## tricobalt carbide (Pnma)
MACE-MPA-0 (machine-learned potential) results
volume per atom: 8.9 Å^3/atom